Formula, System, Method, Remark, Shortest pseudocubic lattice parameter [Å], Intermediate pseudocubic lattice constant [Å], Longest pseudocubic lattice constant [Å]
polar Pca2₁ ZrO₂ containing Gd on 6.25% of cation sites together with compensating O-site vacancies on 1.56% of O sites, "epitaxial constraint: polar phase (001), biaxial strain 0%, orientation of lowest energy for this phase, 1 SQS, Zr₃₀Gd₂O₆₃", DFT (LDA), not checked against measurements, 5.043, 5.074, 5.216
antipolar orthorhombic (Pbca) HfO2 with Be on 3.12% of the cation sites and compensating vacancies on 1.56% of the O sites, "stress-free, one quasi-random Hf31BeO63 cell", r²SCAN+rVV10, not checked against measurements, 5.006, 5.033, 5.214